formula  symmetry  case  functional  remark  me* [m0]  measured
WNiO₄  P2/c  ε_biax = -1% in the (010) plane  PBEsol  -  0.85  -
AlScGa₂O₆  C2/m  at the lattice parameters of Lu₂ScAlO₆  vdW-DF2  -  0.28  -
CaNaSbCl₆  P312  -  HSE06  -  1.13  -
alpha-NiMoO4  C2/m  +0.8% biaxial strain in the (100) plane  r2SCAN  doubtful  1.96  -
C₈H₄Cl₂N₂  C2/c  at 1 GPa  LDA  -  3.25  -
CuSbS2  Pnma  at 3 GPa  PBEsol  -  0.35  -
zircon-type LuVO4  I41/amd  +1% uniaxial strain along [110], other dimensions held  PBEsol  -  1.10  -
C₂₂H₃₂O₄  P1̄  -  HSE06+D3(BJ)  -  1.00  -
Si₃Ge₅O₁₆  P1  at 1.5 GPa  vdW-DF2  -  0.45  -
C₆H₁₆B₂Cl₄N₂  P1̄  -  rVV10  -  1.03  -
Sb₄SSe₃Te₂  R3m  -3% equibiaxial strain in (0001), other strain components zero  r2SCAN+D3(BJ)  doubtful: the gap is so narrow that the bands may be inverted  0.20  -
W₃MoS₈  Imm2  uniaxial [100] strain of -1.5%  r2SCAN+D3(BJ)  doubtful  0.57  -
SnIn₄S₄  Pa3̄  at the lattice parameters of In₄SnSe₄  PBEsol  -  0.14  -
AlGa₆AsSb₆  Imm2  -  HISS  doubtful  0.15  -
Sr4Hf3O10  I4/mmm  at 10 GPa  r2SCAN  -  0.48  -
Al₂Sr₃O₆  I4/mmm  -  PBEsol  -  0.55  -
Rb₂SiF₆  Fm3̄m  -  PBEsol  -  0.53  -
Cd₅S₄Te  I4̄  -  PBEsol  -  0.09  -
SnGeSc₄S₈  R3m  at the lattice parameters of SnGeSc₄Se₈  LDA  doubtful  1.14  -
C6F8O4  P-1  -3% uniaxial strain along [100]  rVV10  doubtful  4.35  -
GaAl₄NP₄  Imm2  uniaxial [001] strain of +2%  PBEsol+D3(BJ)  -  0.19  -
C₂₂H₁₂N₂O₂S  P1̄  at 4 GPa  r2SCAN+D3(BJ)  doubtful: the cell isn't fully relaxed  3.57  -
C₅FeS₅  C2/c  -  rVV10  -  2.85  -
cubic TaNaO₃  -  -  r2SCAN  doubtful  0.42  -
C₁₈H₁₂Br₄  P1̄  +2.4% equibiaxial strain in (001), other strain components zero  rVV10  doubtful  0.68  -
Nb₂O₅  P1̄  at 8 GPa  rev-vdW-DF2  -  1.42  Nb2O5 (phase not stated) at ambient pressure: electron mass 3 m_e (density-of-states)
AlH3  R-3c  at 10 GPa  PBEsol  -  0.33  -
SnCa₆SiO₂  P4/mmm  -  SOGGA11  -  0.10  -
Bi₄SeSTe₄  Pm  -  HSE06+D3  -  0.19  -
AlLuB₂O₆  R3̄  -  PBEsol  -  1.33  -
Mg₃P₂O₈  Cmce  ε_biax = +2% in the (001) plane  r2SCAN  -  0.44  -
HgSrGeSe₄  Ama2  at 3 GPa  r2SCAN  -  0.44  -